Computed values

Compound & Space group & Case & observed & Functional & Remark & Result \\
\hline
FeSb2 & - & (001) film, about 8 Å thick, with Ni for the outermost Fe & - & rVV10 & - & magnetic moment 0.22 μB/atom \\
tetragonal Ca$_2$Au$_2$Pb & P4/mbm & As at the Pb position, substitution level 1/6 & - & DFT-PBEsol & - & density of states N(E) averaged over approximately E$_F$ ± 0.4 eV 0.406 states/eV per atom \\
triclinic In$_2$Ga$_2$AsSb$_3$ & P1 & Ti at the Ga position (next to 4 Sb), substitution level 1/8 & - & DFT-PBEsol & doubtful: the moment doesn't fit the electron count, so bands are partly filled on this k-mesh & total spin moment m$_s$ of the cell 0.750 μB; largest local spin magnetic moment μ$_{spin}$ 0.581 μB \\
monoclinic Al$_4$PAs$_2$Sb & Pm & neutral As vacancy (site 2 of 2), 32 atoms per supercell, pure elements as reference & - & PBEsol+D3 & doubtful: it includes the strain energy of another functional's geometry & formation enthalpy 3.39 eV \\
titanium nitride(110) & - & 6.0 Å slab & - & DFT-PBEsol & - & E$_{surf}$ 3.21 J/m² \\
CsCl-type ScRu(110) & - & 6.7 Å slab & - & LDA (VWN) & - & density of states N(E) averaged over approximately E$_F$ ± 0.2 eV 1.169 states/eV per atom \\
Al4TaNb3O16 & Immm & neutral Al vacancy (site 2 of 2), 24-atom cell, from the pure elements & - & DFT-r2SCAN & - & formation enthalpy 13.09 eV \\
monoclinic CdBiS$_2$Br(010) & C2/m & 4.0 Å slab & - & DFT (LDA) & - & conduction band minimum below the vacuum level 4.25 eV \\
Ta2CuAl & Pmmm & (110) surface, 7.0 Å film & - & DFT-PBE & - & workfunction 4.50 eV \\
orthorhombic ScNbSi$_4$ & F222 & - & - & DFT-PBEsol & - & formation enthalpy -0.57 eV atom⁻¹ \\
CaMg & R-3m & - & - & AM05 & - & formation enthalpy 0.05 eV atom⁻¹ \\
orthorhombic Zr$_2$SiGe(100) & Pmn2$_1$ & 11.5 Å slab & - & DFT-PBEsol & - & workfunction 3.58 eV \\
ZnTe & P6422 & (10-10) surface, 9.9 Å film & bulk ZnTe (F-43m): band gap = 2.3 eV (bulk) & DFT-PBEsol & - & calculated E$_g$ 0.89 eV \\
BaCu2As2 & I4/mmm & (100) surface, 4.2 Å film & - & rev-vdW-DF2 & doubtful: it includes the strain energy of another functional's geometry & E$_{surf}$ 0.86 J/m² \\
triclinic Ag$_2$Ga$_2$S$_3$Se & P1 & - & - & DFT-PBE & - & cell volume per atom 22.9 Å3/atom \\
trigonal Ga$_2$AlN$_3$ & P3m1 & neutral Ga vacancy (site 1 of 4), 48-site supercell & - & WC & - & largest local spin magnetic moment μ$_{spin}$ 0.250 μB \\